1. Ca<sub>2</sub>Pd<sub>2</sub>Sn [Immm, No. 71]: DFT (r2SCAN) imaginary dielectric function ε<sub>2</sub> (interband only) at 0.5 eV 32, imaginary dielectric function ε<sub>2</sub> (interband only) at 0.75 eV 22, imaginary dielectric function ε<sub>2</sub> (interband only) at 1 eV 33, imaginary dielectric function ε<sub>2</sub> (interband only) at 1.25 eV 29, imaginary dielectric function ε<sub>2</sub> (interband only) at 1.5 eV 19, imaginary dielectric function ε<sub>2</sub> (interband only) at 2 eV 9.1
2. BaCa2Al [P4/mmm]: DFT (r2SCAN) imaginary dielectric function ε<sub>2</sub> (interband only) at 3 eV 5.0, imaginary dielectric function ε<sub>2</sub> (interband only) at 5 eV 2.3
3. Hf2InN [R3m]: DFT (r2SCAN) imaginary dielectric function ε<sub>2</sub> (interband only) at 0.5 eV 22, imaginary dielectric function ε<sub>2</sub> (interband only) at 0.75 eV 16, imaginary dielectric function ε<sub>2</sub> (interband only) at 1 eV 21, imaginary dielectric function ε<sub>2</sub> (interband only) at 1.25 eV 29, imaginary dielectric function ε<sub>2</sub> (interband only) at 1.5 eV 26, imaginary dielectric function ε<sub>2</sub> (interband only) at 2 eV 18
4. Co<sub>21</sub>B<sub>6</sub>Sb<sub>2</sub> [Fm-3m, No. 225]: DFT (r2SCAN) imaginary dielectric function ε<sub>2</sub> (interband only) at 0.5 eV 95, imaginary dielectric function ε<sub>2</sub> (interband only) at 0.75 eV 54, imaginary dielectric function ε<sub>2</sub> (interband only) at 1 eV 42, imaginary dielectric function ε<sub>2</sub> (interband only) at 1.25 eV 34, imaginary dielectric function ε<sub>2</sub> (interband only) at 1.5 eV 27, imaginary dielectric function ε<sub>2</sub> (interband only) at 2 eV 21
5. Sc6Ge2PSe3 [C2/m]: DFT (r2SCAN) imaginary dielectric function ε<sub>2</sub> (interband only) at 0.5 eV 1.8, imaginary dielectric function ε<sub>2</sub> (interband only) at 0.75 eV 4.7, imaginary dielectric function ε<sub>2</sub> (interband only) at 1 eV 8.7, imaginary dielectric function ε<sub>2</sub> (interband only) at 1.25 eV 12, imaginary dielectric function ε<sub>2</sub> (interband only) at 1.5 eV 14, imaginary dielectric function ε<sub>2</sub> (interband only) at 2 eV 13
6. LaPt2Sn2 [P21/m]: DFT (r2SCAN) imaginary dielectric function ε<sub>2</sub> (interband only) at 0.5 eV 59, imaginary dielectric function ε<sub>2</sub> (interband only) at 0.75 eV 47, imaginary dielectric function ε<sub>2</sub> (interband only) at 1 eV 32, imaginary dielectric function ε<sub>2</sub> (interband only) at 1.25 eV 26, imaginary dielectric function ε<sub>2</sub> (interband only) at 1.5 eV 19, imaginary dielectric function ε<sub>2</sub> (interband only) at 2 eV 15
7. Lu<sub>5</sub>Ga<sub>3</sub> [P6<sub>3</sub>/mcm, No. 193]: DFT (r2SCAN) imaginary dielectric function ε<sub>2</sub> (interband only) at 3 eV 8.4, imaginary dielectric function ε<sub>2</sub> (interband only) at 5 eV 7.0
8. La<sub>3</sub>Ge<sub>3</sub>Br<sub>2</sub> [C2/m, No. 12]: r²SCAN+rVV10 imaginary dielectric function ε<sub>2</sub> (interband only) at 0.5 eV 17, imaginary dielectric function ε<sub>2</sub> (interband only) at 0.75 eV 10, imaginary dielectric function ε<sub>2</sub> (interband only) at 1 eV 9.9, imaginary dielectric function ε<sub>2</sub> (interband only) at 1.25 eV 6.7, imaginary dielectric function ε<sub>2</sub> (interband only) at 1.5 eV 6.9, imaginary dielectric function ε<sub>2</sub> (interband only) at 2 eV 9.4
9. CaLaMgAg [F-43m, No. 216]: DFT (r2SCAN) imaginary dielectric function ε<sub>2</sub> (interband only) at 3 eV 7.0, imaginary dielectric function ε<sub>2</sub> (interband only) at 5 eV 4.2
10. CsTl<sub>5</sub>Bi<sub>2</sub> [Immm, No. 71]: r²SCAN+rVV10 imaginary dielectric function ε<sub>2</sub> (interband only) at 0.5 eV 18, imaginary dielectric function ε<sub>2</sub> (interband only) at 0.75 eV 28, imaginary dielectric function ε<sub>2</sub> (interband only) at 1 eV 30, imaginary dielectric function ε<sub>2</sub> (interband only) at 1.25 eV 23, imaginary dielectric function ε<sub>2</sub> (interband only) at 1.5 eV 23, imaginary dielectric function ε<sub>2</sub> (interband only) at 2 eV 21
11. Sr3Si5 [Fdd2]: DFT (r2SCAN) imaginary dielectric function ε<sub>2</sub> (interband only) at 3 eV 11, imaginary dielectric function ε<sub>2</sub> (interband only) at 5 eV 8.1
12. Ba<sub>2</sub>SrGa<sub>2</sub> [Immm, No. 71]: DFT (r2SCAN) imaginary dielectric function ε<sub>2</sub> (interband only) at 3 eV 8.0, imaginary dielectric function ε<sub>2</sub> (interband only) at 5 eV 4.5